| crystal | space group | method | remark | incompressibility [GPa] |
|---|---|---|---|---|
| GeSi7 | No. 38 | PET-OMAD-S (machine-learned potential) | - | 85 |
| SrV2PdSe8 | P-3 | DFT (PBEsol) | - | 42 |
| Hg4S3Se | No. 139 | optB88-vdW | - | 65 |
| CsRbZn2Bi2 | P-3m1 | PET-OMat-S (machine-learned potential) | - | 18 |
| InGa3Al2P6 | No. 25 | DFT (PBEsol) | - | 82 |
| HgCdZn2Se4 | No. 25 | DFT (PBEsol) | - | 58 |
| Ti2Nb4NiRu5 | No. 139 | DFT (PBEsol) | - | 239 |
| Ag2HgZrTe4 | I-42m | DFT (PBEsol) | - | 46 |
| Cu3Al3Se4S2 | Cm | SevenNet-0 (machine-learned potential) | - | 62 |
| MgGaAlSe2STe | No. 1 | PET-OMAD-S+D3(BJ) (machine-learned potential) | - | 40 |
| Ga2Sc3N5 | No. 12 | DFT (PBEsol) | - | 212 |
| Rb2SrSe2O8 | No. 166 | MACE-MPA-0 (machine-learned potential) | - | 31 |
| Cu3Au-type ScIr3 | - | DFT (PBEsol) | - | 274 |
| Hg2SnPbAs4 | I-42m | SevenNet-0 (machine-learned potential) | - | 41 |
| MnBeGeSiAs4 | No. 82 | SevenNet-l3i5 (machine-learned potential) | - | 69 |
| Cu2GaAlSe4 | I-42m | MACE-MPA-0 (machine-learned potential) | - | 61 |
| Cs2KRbPt2C4 | No. 8 | HSE12+SOC | - | 37 |
| BaAg2HfSe2S2 | C2 | DFT (r2SCAN) | - | 34 |
| Sc2O2ClBr | No. 99 | SOGGA | - | 33 |
| BaMg2P2O8 | No. 148 | PET-OMat-S+D3(BJ) (machine-learned potential) | - | 79 |
| SrHgAsH | No. 156 | DFT (PBEsol) | - | 50 |
| Ca2CdSe2F2 | No. 115 | DFT (PBEsol) | - | 61 |
| CuPt2NiAl4 | No. 65 | PET-OMat-S (machine-learned potential) | doubtful: it relaxed to a cell whose proportions differ from the given one's by over 8% | 149 |
| AgCu | No. 166 | PET-OMAD-S (machine-learned potential) | - | 132 |